intermediate in the gas-phase formation of AlF<sub>2</sub>I and AlFI<sub>2</sub> from AlF<sub>3</sub> and AlI<sub>3</sub> via ligand exchange, singlet, with both the reactant and the product bonds; ωB97X-D3(BJ); Al-F distance (bond that the reaction forms) 1.81 Å; Al-F Mayer bond order (bond that the reaction forms) 0.60